compound & space group & case & functional & remark & result \\
\hline
rhombohedral Sc$_{8}$As$_{3}$PTe$_{3}$ & R$\bar{3}$m & neutral Sc vacancy (5-fold site), 30-atom cell, from the pure elements & HSE06 & doubtful: it includes the strain energy of another functional's geometry & E$_{f}$ 2.1 eV \\
orthorhombic Sc$_{3}$NiC$_{4}$(100) & Immm & 5.1 Å film & PBEsol & - & E$_{vac}$ − E$_{F}$ 3.8 eV \\